Simulation summary

Compound  Space group  Case  Theory  Remark  Formation energy from the elements [eV atom⁻¹]
Pt2 S2 Se4 Sn1  C2/m  two-dimensional crystal, 1 layer  TM  doubtful: it includes the strain energy of another functional's geometry  -0.41
Nb2 Ta2 W5  Immm  -  GGA-PBEsol  -  -0.07
CuAl2-type In2Cu  I4/mcm  -  vdW-DF  -  0.06
WSiGe  P3212  -  MS0  -  0.04
Ag1 In1 Ni3  C2/m  -  SevenNet-0 (machine-learned potential)  -  0.04
Cl1 P1 Zn2  I-42d  -  GGA-PBEsol  -  -0.51
As2 Ni1 Sr1  Cmcm  -  MACE-MPA-0 (machine-learned potential)  -  -0.73
Ni3 Rh1 Se8  P-3m1  two-dimensional crystal, 1 layer  rVV10  -  -0.12
Cd1 K1 Rb1 Sn1  Amm2  -  r²SCAN  -  -0.28
Ba1 Ga2 Pt1  R-3m  -  r2SCAN-L  doubtful: it includes the strain energy of another functional's geometry  -0.71
Ge2BiSbTe6  Cm  -  r²SCAN  doubtful: it includes the strain energy of another functional's geometry  -0.04
As3 N2 Ni4 Sb1 Sr4  P1  -  r²SCAN  -  -0.74
Co1 Ru2  P-3m1  -  MS-B86bl  doubtful: it includes the strain energy of another functional's geometry  0.20
Br1 I1 S2 Zr1  P-1  two-dimensional crystal, 1 layer  LDA  doubtful: it includes the strain energy of another functional's geometry  -1.44
chalcopyrite BeGeN2  -  -  r2SCAN+SOC  doubtful: it includes the strain energy of another functional's geometry  -0.76
Cr1 S5 Se1 Ta2  Cm  two-dimensional crystal, 1 layer  PET-OMat-S (machine-learned potential)  doubtful: it includes the strain energy of another functional's geometry  -0.89